Simulation summary

Compound, Case, Theory, Remark, Rh 4d weight in the hole orbital created by vertical ionization [%], O 2p weight in the hole orbital created by vertical ionization [%], RMS radius of the vertically ionized orbital [Å]
gaseous Rh(hfac), name: (hexafluoroacetylacetonato)rhodium, ωB97M-V//ωB97X-D3(BJ), a ground state's spin is unsure, 62, 29, 1.7